SOGGA gives V4C [I41/amd] an atomic volume of 11.5 Å^3/atom.

LDA gives SnKAs [R3m] (remark: doubtful) an electron effective mass m* of 0.08 m_e.

r2SCAN gives Mo4HfSc [F-43m] (at 10 GPa) a frequency of the lowest Γ-point optical mode (negative values denote imaginary frequencies) of 150.0 cm-1.

r²SCAN+SOC predicts that Rb3TlCl4 [I4/mmm] (+3% biaxial strain in the (100) plane) has an atomic volume of 37.1 Å^3/atom.

r2SCAN gives InAl2P3 [Immm] a frequency of the lowest Γ-point optical mode (negative values denote imaginary frequencies) of 59.44 cm-1.

PBEsol predicts that Pd5Ni [P-62m] has a single-crystal elastic constant C33 of 302.6 GPa, a single-crystal elastic constant C44 of 38.06 GPa, a VRH Poisson's ratio of 0.376, a speed of sound (longitudinal, polycrystalline) of 4.862 km/s, a v_t (polycrystal) of 2.169 km/s and an elastic-constant Debye temperature T_D of 302.0 K.

r2SCAN gives TaZrCN [R3m] a ρ_calc of 10.62 g/cm3, a mean NN distance of 2.233 Å, a cell parameter a of 3.197 Å, a lattice parameter c of 15.80 Å and a ⟨d⟩ from the Zr site to its 6 NNs of 2.310 Å.

PBEsol predicts that ordered YOCl0.5I0.5 [P4mm] has an orientationally averaged refractive index in the long-wavelength limit of 2.134 and an extraordinary minus ordinary refractive index of -0.176.